{"formula": "an As dangling bond (backed by two Ga and one In) with Se in place of the As near the interface of Al2O3 on In0.5Ga0.5As(110)", "case": "0.6 Å into the In0.5Ga0.5As from interface 1, the upper (110) face of In0.5Ga0.5As against Al2O3", "xc": "HISS", "remark": "one site in one model; the defect moves or rebonds away from this site; not checked against measurements", "passivation reaction energy (negative if exothermic) exchanging atoms with trigonal Se and grey As (Fermi level at mid-gap of In0.5Ga0.5As) [eV]": -0.74}
{"formula": "As dangling bond (backed by two Ga and one Al) with Se in place of the As near the interface of Al2O3 on As-terminated GaAs(001)", "case": "1.0 Å deep in GaAs, measured from interface 2, its As-terminated (001) bottom face adjoining Al2O3", "xc": "HISS", "remark": "one site in one model; not checked against measurements", "passivation reaction energy (negative if exothermic) exchanging atoms with trigonal Se and grey As (Fermi level at mid-gap of GaAs) [eV]": -0.75}